DFT results

## MgNiSi (P4/nmm)
PBEsol results
lattice constant a: 3.852 angstrom
c lattice constant: 5.985 angstrom
volumetric mass density: 4.155 g cm⁻³
mean nearest-neighbour distance: 2.454 angstrom

## tetragonal SnCaS2 (#123)
r²SCAN results
lattice constant a: 4.073 angstrom
c lattice constant: 5.765 angstrom
volumetric mass density: 3.872 g cm⁻³
mean nearest-neighbour distance: 2.880 angstrom

## hexagonal BN (#187), at 3 GPa
r2SCAN+rVV10 results
lattice constant a: 2.496 angstrom
c lattice constant: 6.116 angstrom
volumetric mass density: 2.498 g cm⁻³
mean nearest-neighbour distance: 1.441 angstrom
minimum first-shell distance around N: 1.441 angstrom
first-shell N bond distance (max.): 1.441 angstrom
expt.: BN (phase not stated) at ambient pressure: density 2.27 g/cm³ (ceramic); BN (α-BN, graphite type, P-6m2) at ambient pressure: a = 2.504, c = 6.674 Å

## tetragonal CsFrAt2 (#123), -1.6% biaxial strain in the (001) plane
r²SCAN results
lattice constant a: 6.624 angstrom
c lattice constant: 4.805 angstrom
volumetric mass density: 6.112 g cm⁻³
mean nearest-neighbour distance: 4.091 angstrom
minimum first-shell distance around At: 4.091 angstrom
first-shell At bond distance (max.): 4.091 angstrom

## ScMo5 (C2/m)
r²SCAN results
lattice constant a: 10.16 angstrom
cell length b: 3.178 angstrom
c lattice constant: 6.366 angstrom
volumetric mass density: 8.942 g cm⁻³
mean nearest-neighbour distance: 2.709 angstrom
conventional unit cell angle β: 108.5 degrees

## rhombohedral ZrTe2 (#166), -1% biaxial strain in the (0001) plane
r2SCAN+D3(BJ) results
lattice constant a: 3.946 angstrom
c lattice constant: 21.01 angstrom
volumetric mass density: 6.093 g cm⁻³
mean nearest-neighbour distance: 2.897 angstrom
minimum first-shell distance around Zr: 2.897 angstrom
first-shell Zr bond distance (max.): 2.897 angstrom
expt.: unstrained ZrTe2 (P-3m1): density 6.38 g/cm³

## rhombohedral BiIn2Se (#166)
PBEsol results
lattice constant a: 4.173 angstrom
c lattice constant: 21.56 angstrom
volumetric mass density: 7.931 g cm⁻³
mean nearest-neighbour distance: 2.970 angstrom

## tetragonal AgPtW (#129), -1.2% biaxial strain in the (001) plane
r²SCAN results
lattice constant a: 2.755 angstrom
c lattice constant: 12.50 angstrom
volumetric mass density: 17.04 g cm⁻³
mean nearest-neighbour distance: 2.724 angstrom
minimum first-shell distance around Pt: 2.708 angstrom
first-shell Pt bond distance (max.): 2.932 angstrom